gaseous Al(NH3), name: amminealuminium / ωB97M-V//ωB97X-D3(BJ) (remark: a structure keeps a stray imaginary mode) / ground-state spin multiplicity: 2
gas-phase reaction MoHCp(CO)3 → MoHCp(CO)2 + CO / a collision-limit estimate on ωB97M(2)//PBE0-D3(BJ) with Lindemann falloff (remark: not checked against measurements; a ground state's spin is unsure) / log10 of an upper bound on the rate constant in s⁻¹ (300 °C, in 100 Pa of N2): -1.8
bare (0001) face of ruthenium, reaction Hf(NMe2)4 → C8H23HfN4* + H* (by C-H scission; Hf(NMe2)4 = tetrakis(dimethylamido)hafnium) at a full inhibitor layer of benzaldehyde (bound by benzaldehyde → C7H5O* + ½ H2; 2.5 per nm²), A = 1.57 nm² per cell / optB88-vdW//r2SCAN+rVV10 (remark: not checked against measurements; the inhibitors move aside, over an unknown barrier) / transition-state energy (relative to the separated reactants): -0.65 eV / activation barrier (from the adsorbed state): 0.45 eV / shift of the transition-state energy by the inhibitor (inhibited less uninhibited surface, each at its best site): 2.07 eV / reaction energy (from the separated reactants to the adsorbed products): -1.33 eV
non-crystalline In–Ga–Zn oxide with [In]:[Ga]:[Zn] = 2:3:1, Ga atom (neighbours O at 1.89, 1.90, 1.90 and 2.00 Å; H at 1.69 Å; nearest metal Ga at 2.87 Å; 1.69 Å from the defect) at an O vacancy holding one H (charge -1; as H on metal; the missing O was bonded to 1 In and 2 Ga; nearest metals Ga at 2.0 Å, In at 2.1 Å, Ga at 2.2 Å, Ga at 2.6 Å and Ga at 3.4 Å) / r2SCAN (remark: such values missed their lab check; a learned potential made the glass; it may ionize in a larger cell; metals trap two of the electrons, and in HSE06 such forms are almost never as stable as charge +1) / quadrupole coupling C_Q of ⁷¹Ga: 17.9 MHz / field-gradient asymmetry η: 0.32